CaSnTe2 (P4/mmm) by r2SCAN+SOC → valence spin splitting 0.00 meV, valence spin splitting coefficient α 0.00 eV Å, conduction spin splitting 0.00 meV, conduction spin splitting coefficient α 0.00 eV Å
La4ZnGaN (Cmcm) by r2SCAN → mean Bader basin volume (La) 26.3 Å³, mean Bader basin volume (Zn) 35.8 Å³, mean Bader basin volume (Ga) 38.4 Å³, mean Bader basin volume (N) 15.2 Å³
Tl2HfBr5Cl (I4mm) by r2SCAN+rVV10 → formation energy -1.43 eV per atom
RbIn3Br4 (Cmmm) by r2SCAN+rVV10 → field gradient Vzz (Rb) 0.36 ×10²¹ V/m², field gradient's asymmetry (Rb) 0.75, quadrupole coupling size (Rb) 1.15 MHz, highest NQR line (Rb) 0.628 MHz